Within transition-state theory on optB88-vdW//r2SCAN+rVV10, MoCl5 adsorbed on a full inhibitor layer of pinacolborane (bound by HBpin + H* → BC6H12O2* + H2; 2.8 per nm²), less one molecule per cell, on amorphous SiO<sub>2</sub> surface with an OH density of 4.1 nm⁻² (1.45 nm² cell, gas at 10 Pa) (remark: not checked against measurements; one patch of a glass that a learned potential made; the slab has a lower form; with estimated vibrations) is found to have a log10 of the equilibrium fractional coverage by the intact molecule, ignoring reactions (400 °C) of -6.2.